Calculated properties

LDA predicts that Mo4SeTe7 [P3m1, trigonal] (+0.5% (0001) biaxial strain) (remark: doubtful) has an electron effective mass of 0.82 m_e.